Calculated properties

| compound | symmetry | theory | result |
|---|---|---|---|
| In3 La2 Ru2 | P-1 | r2SCAN meta-GGA | average volume of lanthanum atoms by Bader partitioning 23.2 Å^3; average volume of ruthenium atoms by Bader partitioning 23.6 Å^3; average volume of indium atoms by Bader partitioning 23.5 Å^3 |
| Cr1 S4 Te1 | P2/m | r2SCAN+rVV10 | average volume of chromium atoms by Bader partitioning 9.6 Å^3; average volume of tellurium atoms by Bader partitioning 17.8 Å^3; average volume of sulfur atoms by Bader partitioning 24.8 Å^3 |
| Na3Eu(CO3)3 | Ama2 | r2SCAN meta-GGA | average volume of sodium atoms by Bader partitioning 8.3 Å^3; average volume of europium atoms by Bader partitioning 14.6 Å^3; average volume of carbon atoms by Bader partitioning 3.3 Å^3; average volume of oxygen atoms by Bader partitioning 15.4 Å^3 |
| Ag1 Ga1 Zn6 | Amm2 | r2SCAN meta-GGA | average volume of silver atoms by Bader partitioning 17.9 Å^3; average volume of zinc atoms by Bader partitioning 14.3 Å^3; average volume of gallium atoms by Bader partitioning 16.3 Å^3 |
| Mg14 Ni1 O16 V1 | P4/mmm | r2SCAN+U | average volume of magnesium atoms by Bader partitioning 4.5 Å^3; average volume of nickel atoms by Bader partitioning 8.7 Å^3; average volume of vanadium atoms by Bader partitioning 9.3 Å^3; average volume of oxygen atoms by Bader partitioning 13.7 Å^3 |
| Ag1 F6 In1 K2 | R-3 | r2SCAN meta-GGA | average volume of potassium atoms by Bader partitioning 20.0 Å^3; average volume of silver atoms by Bader partitioning 19.6 Å^3; average volume of indium atoms by Bader partitioning 11.1 Å^3; average volume of fluorine atoms by Bader partitioning 16.0 Å^3 |
| defect stannite ZnGa2S4 | - | r2SCAN meta-GGA | average volume of zinc atoms by Bader partitioning 13.1 Å^3; average volume of gallium atoms by Bader partitioning 12.5 Å^3; average volume of sulfur atoms by Bader partitioning 26.9 Å^3 |
| Nb2NiRh | I4/mmm | r2SCAN meta-GGA | average volume of niobium atoms by Bader partitioning 13.8 Å^3; average volume of nickel atoms by Bader partitioning 13.7 Å^3; average volume of rhodium atoms by Bader partitioning 18.1 Å^3 |
| Sr3MgGe2O8 | P-3m1 | r2SCAN meta-GGA | average volume of strontium atoms by Bader partitioning 16.7 Å^3; average volume of magnesium atoms by Bader partitioning 4.5 Å^3; average volume of germanium atoms by Bader partitioning 7.5 Å^3; average volume of oxygen atoms by Bader partitioning 15.0 Å^3 |
| Ba1 La2 Mn1 N4 | Cmcm | r2SCAN meta-GGA | average volume of barium atoms by Bader partitioning 26.2 Å^3; average volume of lanthanum atoms by Bader partitioning 19.8 Å^3; average volume of manganese atoms by Bader partitioning 9.6 Å^3; average volume of nitrogen atoms by Bader partitioning 16.6 Å^3 |
| K3 Mo1 O7 P1 | C2/m | r2SCAN meta-GGA | average volume of potassium atoms by Bader partitioning 19.1 Å^3; average volume of molybdenum atoms by Bader partitioning 9.3 Å^3; average volume of phosphorus atoms by Bader partitioning 2.9 Å^3; average volume of oxygen atoms by Bader partitioning 16.4 Å^3 |
| Mn1 Rh4 V3 | Pmc21 | r2SCAN meta-GGA | average volume of vanadium atoms by Bader partitioning 9.7 Å^3; average volume of manganese atoms by Bader partitioning 10.5 Å^3; average volume of rhodium atoms by Bader partitioning 17.4 Å^3 |